## Zr3Cu4Ge4 (Immm), (121) surface
r²SCAN results
remark: on (121), with the saddle 0.22 eV below the gas
r2SCAN E_act for surface dissociation of NH₃ (gas-phase initial state): 0.00 eV

## Sn₄Cu₄Th₃ (Immm), (110) facet
r²SCAN results
remark: on (110), with the saddle 0.12 eV below the gas
r2SCAN E_act for surface dissociation of NH₃ (gas-phase initial state): 0.00 eV

## BiBaLi (P6₃/mmc), (101̄0) facet
r²SCAN results
r2SCAN E_act for surface dissociation of NH₃ (gas-phase initial state): 0.49 eV
activation barrier Ea for NH₃(ads) dissociation calculated with the r2SCAN functional: 1.16 eV
ETS for NH₃ dissociation in r2SCAN: 0.49 eV
Ead (intact NH₃, r2SCAN): -0.67 eV
E_ads(dissociated NH₃, adjacent fragments, r2SCAN): -0.12 eV

## Cu₄Ca₃Ge₄ (Immm), (100) facet
r²SCAN results
remark: on the Ca side of (100), nearest to Ca and Cu
r2SCAN E_act for surface dissociation of NH₃ (gas-phase initial state): 0.16 eV
activation barrier Ea for NH₃(ads) dissociation calculated with the r2SCAN functional: 1.04 eV
ETS for NH₃ dissociation in r2SCAN: 0.16 eV
E_ads(dissociated NH₃, adjacent fragments, r2SCAN): -1.04 eV

## CoBaN (Cmcm), (110) facet
r²SCAN results
r2SCAN E_act for surface dissociation of NH₃ (gas-phase initial state): 0.00 eV
activation barrier Ea for NH₃(ads) dissociation calculated with the r2SCAN functional: 0.28 eV
ETS for NH₃ dissociation in r2SCAN: -0.27 eV
Ead (intact NH₃, r2SCAN): -0.54 eV
E_ads(dissociated NH₃, adjacent fragments, r2SCAN): -0.73 eV

## Zn₂Ni₃Sr (P6/mmm), (101̄0) facet
r²SCAN results
r2SCAN E_act for surface dissociation of NH₃ (gas-phase initial state): 0.00 eV
activation barrier Ea for NH₃(ads) dissociation calculated with the r2SCAN functional: 0.30 eV
ETS for NH₃ dissociation in r2SCAN: -0.34 eV
Ead (intact NH₃, r2SCAN): -0.65 eV
E_ads(dissociated NH₃, adjacent fragments, r2SCAN): -1.92 eV

## Ga₄Cu₄Tm₃ (Immm), (121) facet
r²SCAN results
remark: on (121), with the saddle 0.14 eV below the gas
r2SCAN E_act for surface dissociation of NH₃ (gas-phase initial state): 0.00 eV